Computed values

According to RPBE//rev-vdW-DF2, the reaction Mo(NH2)F6* → Mo(NH)F6* + H* on Mo/N-terminated β-Mo2N(001) has an energy barrier for the surface reaction from the adsorbed initial state of 1.33 eV.
According to ωB97M-V//ωB97X-D3(BJ), gaseous BMe2(NEtMe) (name: (ethylmethylamino)dimethylborane) has a vertical ionization potential of 8.83 eV.
According to r2SCAN+rVV10, the reaction N-H* + Hf(NO3)4 → N-Hf(NO3)3* + HNO3 on AlN(0001) with 0.75 ML NH₂ + 0.25 ML NH₃ on the surface Al atoms (supercell area of 1.00 nm²) (remark: not checked against measurements; the polar slab has an unscreened field) has a ΔE_rxn (separated reactants → separated products) of -0.32 eV.
At the detailed balance with unit sticking on optB88-vdW//rev-vdW-DF2 level, RuCp2 adsorbed on Ru(0001) (remark: the same calculation in rev-vdW-DF2 missed its lab check on binding energies) shows a log10 of the rate constant for desorption in s⁻¹ at 200 °C of 4.7, a log10 of the rate constant for desorption in s⁻¹ at 300 °C of 6.6 and a log10 of the rate constant for desorption in s⁻¹ at 400 °C of 7.9.